Computed values

At the ωB97X-D3(BJ) level, the product complex of the gas-phase ligand exchange RuHCl3 + BH3 → RuH2Cl2 + BH2Cl (singlet) shows a sum of Hirshfeld atomic charges Σq over the fragment from reactant 1 of -0.08 e.

At the r²SCAN+rVV10 level, the reaction O-AlMe(OiPr)* + H2O → O-Al(OH)(OiPr)* + CH4 (co-reactant's ligand exchange; following O-H* + AlMe2(OiPr) → O-AlMe(OiPr)* + CH4; the grafted Al is bonded to two O and one OH of the surface) on monoclinic ZrO₂(001) bearing 7.5 bridging OH per nm² (hydroxylated) (simulation cell of area 1.07 nm²) shows a change in outward dipole moment per cell from the pre-reaction to the post-reaction surface (any gaseous product removed) of 0.33 e Å.

At the r²SCAN+rVV10 level, the reaction NMe2* → NMe* + CH3* (ligand's decomposition on a metal; following HNMe2 → NMe2* + H) on uncovered Cu(111) surface (surface supercell of 0.88 nm²) shows a net charge of the reacting N atom from Bader analysis of the transition state of -1.01 e and a net charge of the reacting C atom from Bader analysis of the transition state of -0.10 e.

According to ωB97X-D3(BJ), gaseous VCl3(OtBu)⁻ (triplet, anion of: (tert-butoxo)trichlorovanadium) has a Hirshfeld charge on V of 0.29 e, a Hirshfeld net atomic charge on each chlorine of -0.33 e, a Hirshfeld charge of the tert-butoxy group of -0.30 e, a V Hirshfeld spin population of 1.81, a per-atom Cl Hirshfeld spin population of 0.05 and a Hirshfeld ρ_spin(OtBu) of 0.04.

According to PBEsol on r²SCAN+rVV10 geometries, a free-standing (100) film of 6 cation layers cut from polar orthorhombic (Pca21) Hf0.5Zr0.5O2 (polar axis c, Hf and Zr in alternate planes, 1×2 cell, bare, doped with 2 Dy for Hf and 1 O vacancy per 51 Å² cell, dopants in the middle layers) (remark: not checked against measurements; the doped film is only metastable; includes a rearrangement of a face) has a dopant solution energy per Dy atom, bixbyite Dy₂O₃ consumed and monoclinic HfO₂ released of 0.499 eV per Dy.

At the HSE06 ΔSCF on r²SCAN+rVV10 geometries level, a Cl atom (bonded to Mo) of intact adsorbed MoO2Cl2 on aminated monoclinic HfO₂(001) slab with 3.8 NH₂ and 3.8 OH per nm², both in bridge sites (θ = 0.95 nm⁻²) (remark: its lab check passed, but had no case like this; the surface is metastable, as it has a lower form) shows a BE(Cl 2p3/2) relative to E_vac of the surface prior to adsorption (single-line experimental calibration) of 203.46 eV.

According to PBEsol on r²SCAN geometries, the recoil ejection of Ga from the surface of GaN(0001) with an F to top-Ga ratio of 3:4 (0 K, 1.05 nm² cell, Ga kicked outward along the normal, 3 Ga-N and 2 Ga-F bonds to the surface, 1.78 Å below the topmost atom) (remark: not checked against measurements) has a single-point removal energy of neutral Ga with no geometry optimization of 10.98 eV.

At the r²SCAN+rVV10 level, W(NtBu)2(NMe2)2 adsorbed on chlorinated rutile TiO2(110), with 2.6 terminal Cl and 2.6 bridging Cl per nm² (non-dissociative adsorption, θ = 0.44 nm⁻²) (remark: not checked against measurements; the gap nearly closes, so it's sensitive to the cell and method; depends on the slab's thickness) shows an adsorption energy E_ads (negative = exothermic) of -1.29 eV.

According to PBEsol on HSE06 geometries, a vanadium-on-indium substitution in bixbyite In₂O₃ (space group Ia3̄, #206) (charge +1, spin 1/2, on the In site with 6 O at a mean 2.19 Å, about C2 symmetry, nucleus: V with 6 O at 1.88 to 2.19 Å, part of the defect and with the most spin) has a spin-up minus spin-down electron count in the atom's Voronoi cell of 0.838 electrons.

At the PBEsol on HSE06 geometries level, N on O's site next to a vacancy of Al in theta-Al2O3 (space group C2/m) (charge -2, spin 1, on the Al site with 4 O at a mean 1.77 Å and the O site with 3 Al at a mean 1.83 Å, about Cs symmetry, nucleus: Al with 6 O at 1.81 to 2.08 Å, part of the defect, 6.33 Å from the atom with the most spin) (remark: the isotropic part lacks core polarization) shows a ²⁷Al isotropic hyperfine coupling constant of -0.01 MHz and a b(²⁷Al) = (A∥ − A_iso)/2 of 0.07 MHz.

At the LAK on r²SCAN geometries level, a Zn atom (bonded to 4 O; 3.68 Å from the defect) at interstitial H (charge -1; as H on metal; nearest metals Ga at 1.5 Å, Zn at 2.1 Å, Ga at 2.7 Å, Zn at 2.9 Å and Ga at 3.1 Å) in amorphous Ga-Zn-O with Ga:Zn = 1:1 (remark: such values missed their lab check; a learned potential made the glass; usually not the lowest form at this charge; includes a lasting rearrangement of the glass) shows a C_Q (e²qQ/h) of ⁶⁷Zn of -19.1 MHz.

At the transition-state theory with Eckart tunneling on PBE0-D3(BJ)//ωB97X-D3(BJ) (ωB97X-V for some structures) level, the gas-phase proton-transfer reaction WHCl₄ + H₂ → WH₂Cl₃ + HCl (remark: the same calculation in ωB97M-V missed its lab check on rates; strong spin-orbit coupling is left out) shows a log10 k at 100 °C (high-pressure limit, k in cm³ molecule⁻¹ s⁻¹) of -23.4, a log10 k at 200 °C (high-pressure limit, k in cm³ molecule⁻¹ s⁻¹) of -21.0, a log10 k at 300 °C (high-pressure limit, k in cm³ molecule⁻¹ s⁻¹) of -19.4 and a log10 k at 400 °C (high-pressure limit, k in cm³ molecule⁻¹ s⁻¹) of -18.3.

According to r²SCAN+rVV10, rock salt AlN with P on 4.17% of the anion sites (Al₄₈P₂N₄₆ supercell, cell shape and volume relaxed to zero stress) has a V per cation of 17.08 Å^3.

At the ωB97X-D3(BJ) level, the entrance-channel complex of the gas-phase Pt(CH₃)₂F₄ + Al(CH₃)₃ → Pt(CH₃)₃F₃ + Al(CH₃)₂F exchange reaction (spin singlet) shows a r_Pt–F (bond cleaved in the reaction) of 1.97 Å, a Mayer bond order (MBO) of the Pt–F bond cleaved during the reaction of 0.48, a r_Al–C (bond cleaved in the reaction) of 1.98 Å, a Mayer bond order (MBO) of the Al–C bond cleaved during the reaction of 1.00, a separation of the platinum and carbon atoms between which the reaction forms a bond of 4.19 Å and a Mayer bond order of the Pt–C bond formed in the reaction of 0.00.

According to HSE06, O vacancy with added S near the amorphous HfO₂/amorphous In₂O₃ interface (in the amorphous In₂O₃, 2.4 Å away from interface 1) (remark: one site in one model; its depth differs with its charge) has a net spin polarization N↑ − N↓ in charge state +1 of 1 μB, a shortest bond distance from the S atom, to a neighbouring In, charge state +1 of 2.437 Å, an intrinsic atomic orbital (IAO) partial charge of S in charge state +1 of -0.20 e and a largest local magnetic moment by Hirshfeld analysis, on O, charge state +1 of 0.43 μB.

According to LAK on r²SCAN geometries, a Zn atom (bonded to 4 O and 1 H; to 4 O without the defect; 2.09 Å from the defect) at an O vacancy with one H 2.3 Å away (charge -1; as H on metal; the missing O was bonded to 1 In and 3 Zn; the metals nearest to the vacant site are In at 1.5 Å, Zn at 1.7 Å, Zn at 1.9 Å, Zn at 2.4 Å and Zn at 3.4 Å) in amorphous In-Zn-O with In:Zn = 1:1 (remark: such values missed their lab check; a learned potential made the glass; it may ionize in a larger cell; metals trap two of the electrons, and in HSE06 such forms are almost never as stable as charge +1) has a C_Q (e²qQ/h) of ⁶⁷Zn of 17.6 MHz.

According to r2SCAN, an O atom (bonded to 3 In and 1 Ga; 3.10 Å from the defect) at an O vacancy holding one H (charge +1; as H on metal; the missing O was bonded to 2 In and 1 Ga; nearest metals In at 2.0 Å, Ga at 2.0 Å, In at 2.1 Å, Ga at 3.2 Å and Zn at 3.6 Å) in amorphous 2:1:2 indium-gallium-zinc oxide (remark: such values missed their lab check; a learned potential made the glass; includes a lasting rearrangement of the glass) has a nuclear quadrupole coupling constant C_Q of ¹⁷O of 2.81 MHz and an electric field gradient asymmetry parameter of 0.48.

According to ωB97X-D3(BJ), the entrance-channel complex of the gas-phase RhHCl₂ + AlH₃ → RhH₂Cl + AlH₂Cl exchange reaction (multiplicity = 3) has a net spin population on the first reactant fragment of 1.76.

According to r2SCAN, Mg on Si's site next to P on C's site in 4H-SiC (space group P63mc) (on the quasi-cubic site of C and the quasi-cubic site of Si, net spin 1 μB at charge 0 and 0 μB at charge -1) (remark: such values missed their lab check) has a reorganization energy in charge state 0, from the optimized geometry of charge state -1 of 0.21 eV, a Huang-Rhys parameter for charge state 0, from the relaxed geometry of charge state -1 of 3.1, an effective phonon frequency ħΩ for charge state 0 in the 0/-1 configuration coordinate diagram of 50 meV, a reorganization energy in charge state -1, from the optimized geometry of charge state 0 of 0.33 eV, a Huang-Rhys parameter for charge state -1, from the relaxed geometry of charge state 0 of 4.6 and an effective phonon frequency ħΩ for charge state -1 in the 0/-1 configuration coordinate diagram of 61 meV.

According to LAK on r²SCAN+rVV10 geometries, 2H-stacked WS₂ (P63/mmc) in which ruthenium substitutes for 4.17% of the tungsten atoms (impurity density 7.7×10²⁰ cm⁻³) (bulk, supercell with neutral dopants, fixed undoped r2SCAN+rVV10 lattice, Wyckoff site symmetry mm2, spin-orbit coupling omitted) (remark: not checked against measurements; another form is close in energy, and other methods may prefer it) has a ΔEC on doping (host-core aligned) of 0.011 eV, a CBM spectral weight of 79 % and a Ru contribution to the conduction band minimum of 2.9 %.

According to r2SCAN, an In atom (bonded to 5 O at 2.05 to 2.52 Å) in amorphous 2:1:3 indium-gallium-zinc oxide (quenched sample no. 5, free of defects) (remark: such values missed their lab check, which had only other elements; a learned potential made the glass; the sign means little, as η is near 1) has an indium-115 quadrupolar coupling C_Q of 210 MHz and an electric field gradient asymmetry parameter of 0.92.

At the rev-vdW-DF2 level, SiH3SiHSiH3 adsorbed on Ni/Si-terminated NiSi(111) precovered with 1.9 (EtCp) per nm² (1.54 nm² cell) (remark: this method missed its lab check on clean surfaces) shows a formation energy w.r.t. SiH₄(g) + H₂(g) of -1.19 eV.

According to HSE06 on r²SCAN geometries, an O atom (bonded to 3 In and 1 Zn; 3.93 Å from the defect) at interstitial H (charge -1; as a hydroxyl; nearest metals Ga at 2.5 Å, In at 2.6 Å, In at 2.7 Å, Zn at 2.8 Å and In at 2.8 Å) in amorphous 3:1:1 indium-gallium-zinc oxide (remark: such values missed their lab check; a learned potential made the glass; it may ionize in a larger cell; metals trap two of the electrons, and in HSE06 such forms are almost never as stable as charge +1) has a nuclear quadrupole coupling constant C_Q of ¹⁷O of -1.43 MHz.

At the r²SCAN on r²SCAN+rVV10 geometries level, an O atom (in CH3O; bonded to C, and to Ga of the surface; accepting an H bond from O) of the adsorbed product of the step OH* + MeOH → OMe* + H2O on hydroxylated (010) surface of β-Ga₂O₃ with OH densities of 5.8 nm⁻² (terminal) and 5.8 nm⁻² (bridging) (θ = 0.73 nm⁻²) (remark: the product may have lower forms) shows a Bader effective charge of oxygen in the ground state of -1.24 e, a Bader charge of O with the core hole (hole charge included) of -0.72 e and an adsorbate Bader electron gain in the core-hole state (overstates charge transfer) of 0.28.

At the HSE06 ΔSCF on r²SCAN+rVV10 geometries level, a C atom (in C6H18N3Sn; bonded to 3 H and N; one of 6 alike) of the adsorbed product of the step Sn(NMe2)4 → Sn(NMe2)3* + NMe2* on wurtzite (B4) ZnO with a bare (101̄0) surface (θ = 0.75 nm⁻²) (remark: not checked against measurements; the product may have lower forms) shows a C 1s CLS w.r.t. C coordinated to 3 H and 1 N in a free Sn(NMe2)4 molecule of 0.41 eV.

According to r²SCAN+rVV10//rev-vdW-DF2, the reaction Ru(CH2CHCHCH2)(PhEt)* → Ru(cyclo[C(CH2CH2)CHCHCHCHCH])(CH2CHCHCH2)* + H* on Ru(10-15) precovered with 5.9 CO per nm² (1.69 nm² cell, PhEt: ethylbenzene) (remark: the same calculation in rev-vdW-DF2 missed its lab check on clean surfaces' barriers; any barrier to entering the layer is left out) has a TS energy vs. gas-phase reactant of -3.47 eV.

At the ωB97X-D3(BJ) level, gaseous IrH(EtCp)(SiH3)(CO) shows a net dipole moment of 4.26 D.

At the r2SCAN level, an O atom (bonded to 2 Ga and 1 Zn; 2.52 Å from the defect) at an O vacancy with one H 4.2 Å away (charge -1; as H on metal; the missing O was bonded to 2 In and 1 Zn; the metals nearest to the vacant site are In at 1.6 Å, In at 1.8 Å, Zn at 2.2 Å, Zn at 2.6 Å and In at 3.4 Å) in low-density a-InGaZnO₄ (ρ = 5.24 g/cm³) (remark: not checked against measurements; a learned potential made the glass; metals trap two of the electrons, and in HSE06 such forms are almost never as stable as charge +1; without the cell's charged background, about 0.2 eV higher per unit of positive charge; with the core hole its sign may differ) shows an O 1s binding energy shift in the initial-state approximation, relative to the O mean in the pristine film of -0.01 eV and an O 1s binding energy shift in the initial-state approximation, relative to the same atom without the defect of -0.03 eV.

According to HSE06 ΔSCF on r²SCAN+rVV10 geometries, a surface Al atom (bonded to F and 3 N; 1.7 Å below the adsorbate-free surface's top heavy atom) beside intact adsorbed acetic acid on F/AlN(0001) at θ = 0.75 F per surface Al (θ = 1.00 nm⁻²) (remark: its lab check passed, but had no case like this; the slab has an unscreened polarization field; the slab's own field lowers the top's lines by roughly 0.55 eV against the substrate's; its calibration, in a metal, may not carry over; a bond of the surface opens) has a BE(Al 2p3/2) relative to E_vac of the surface prior to adsorption (single-line experimental calibration) of 79.76 eV.

According to transition-state theory on r²SCAN+rVV10, the etch step (*O)3Si(CF3) + HCl(g) → (*O)3SiCl + CHF3(g) (HCl replacing CF3) on hydroxylated α-cristobalite SiO₂(101) (4.9 OH/nm², single silanols) (in-plane cell area of 1.63 nm²) (remark: this method missed its lab check on barriers) has a log10(k/s⁻¹) for barrier crossing from the adsorbed state at 25 °C of -31.4, a log10(k/s⁻¹) for barrier crossing from the adsorbed state at 250 °C of -12.6 and a log10(k/s⁻¹) for barrier crossing from the adsorbed state at 600 °C of -2.6.

According to PBEsol on rescaled r²SCAN geometries, bromine trapped by the silicon vacancy in nickel silicide Ni₃Si (space group Pm3̄m, #221) (bromine with 12 Ni in its first coordination shell) (remark: not checked against measurements; the small cell strains the interstitial, raising its energy) has a vacancy trapping energy of interstitial bromine neglecting zero-point energy (positive when trapping is favorable) of 6.89 eV and a Br–vacancy binding energy (relative to interstitial Br, positive for attraction, with r2SCAN ZPE correction) of 6.90 eV.

At the HSE06 on r²SCAN geometries level, an In atom (with a share of the trapped electrons; neighbours O at 2.10, 2.13, 2.16 and 2.24 Å; nearest metal In at 2.83 Å; 2.65 Å from the defect) at interstitial H (charge -1; as a hydroxyl; nearest metals Zn at 2.4 Å, In at 2.7 Å, In at 2.8 Å, In at 2.8 Å and Ga at 3.4 Å) in amorphous In-Ga-Zn oxide (In:Ga:Zn = 4:2:3) (remark: such values missed their lab check, which had only other elements; a learned potential made the glass; it may ionize in a larger cell; metals trap two of the electrons, and in HSE06 such forms are almost never as stable as charge +1; includes a lasting rearrangement of the glass) shows an indium-115 quadrupolar coupling C_Q of 383 MHz and an electric field gradient asymmetry parameter of 0.07.